Calculated properties

## Al7O2 [P-3m1]
r2SCAN+rVV10 results
weighted surface energy of the Wulff shape: 1.18 J/m2
surface area fraction of the dominant form on the equilibrium crystal shape: 25 %
flatness of the crystal's equilibrium form: 1.23
Wulff shape elongation: 1
equilibrium crystal shape (ECS) sphericity Ψ: 0.93
E_f of a 5 nm nanoparticle: -1.021 eV atom⁻¹

## Ag4Mg3TeO8 [R-3m, rhombohedral]
r2SCANh results
formation enthalpy: -1.50 eV atom⁻¹

## Ni-Pd-Al compound NiPd4Al [Cmmm, orthorhombic], (100) slab
r2SCAN meta-GGA results
E_vac − E_F: 4.82 eV

## CsHf2Rh8Sb2 (cesium hafnium rhodium antimonide) [P4/mmm, tetragonal]
r2SCAN meta-GGA results
modulus of elasticity in shear: 50 GPa
elastic modulus (E): 123 GPa

## DyNi4As2 [P42/mnm], interstitial H
r2SCAN meta-GGA results
remark: 4f moments left out
H binding energy (one added atom): 0.01 eV
effective volume of one added hydrogen atom: 3.8 Å3
change in total magnetic moment of the cell on adding one H atom: 0.00 μB

## GaO [Pbca]
r2SCAN meta-GGA results
volume: 14.4 Å³/atom

## Ba2PdO3 (barium palladium oxide) [Immm, orthorhombic], (001) slab
r2SCAN+rVV10 results
E_vac − E_VBM: 2.39 eV

## MgSe (magnesium selenide) [Pm-3n, cubic]
r2SCAN meta-GGA results
net spin moment: 0.00 μB/atom

## Ti4N5 (titanium nitride) [P-1, triclinic]
r2SCAN meta-GGA results
crystallographic density D_x: 4.69 g cm⁻³
cohesive energy per atom: 6.45 eV atom⁻¹
electronic DOS g(E_F): 0.216 per eV per atom

## UAl4C4 [I4/m]
r2SCAN meta-GGA results
net spin moment: 0.00 μB/atom

## W2As3TeSe3 [P312, trigonal], interstitial hydrogen atom (H_i)
r2SCAN+rVV10, against HSE06's band edges results
defect donor level below the conduction band edge: 0.51 eV
energy of the defect's acceptor level (E_VBM = 0): 0.36 eV
min(E_T − E_V, E_C − E_T) for the deepest defect level: 0.36 eV
formation energy of H_i⁺ at the VBM: 0.97 eV

## LaY3Hf2Ta2N10 [Pm, monoclinic]
r2SCAN meta-GGA results
crystallographic density D_x: 8.83 g cm⁻³
cohesive energy per atom: 6.88 eV atom⁻¹

## CoNiGeAs [Pmn2_1, orthorhombic]
r2SCAN+rVV10 results
volume: 13.2 Å³/atom

## Sc8B8N3Cl [P3m1, trigonal]
r2SCAN meta-GGA results
net spin moment: 0.00 μB/atom

## Ca-Pd-Ga compound Ca2Pd2Ga [Immm, orthorhombic], (112) slab
r2SCAN meta-GGA results
γ_surf: 0.91 J/m2

## Rh3Nb4O14 (rhodium niobium oxide) [P4_2/mnm, tetragonal]
r2SCAN meta-GGA results
volume: 11.3 Å³/atom